First-principles data

Crystal; Symmetry; Case; Method; Remark; Result
AlGa₂CuSr; I4̄m2; -; HSE06; -; calculated band-gap energy 0.0 eV
BaYPd2Ga2; P-3m1; (11-20) surface, 4.5 Å film; r2SCAN+SOC; -; mean density of states in a window of roughly ±0.2 eV centred on EF 0.835 states/eV per atom
ZrSSe; Pm; point defect Ta_Zr (next to 4 S and 2 Se), sublattice concentration 1/8; r2SCAN+D3(BJ); -; ΔE_sub 2.3 eV
Ir₅TiSc₄; P4/mmm; (1 1 0) face, 4.4 Å thick layer; LDA; doubtful; mean density of states in a window of roughly ±0.2 eV centred on EF 0.633 states/eV per atom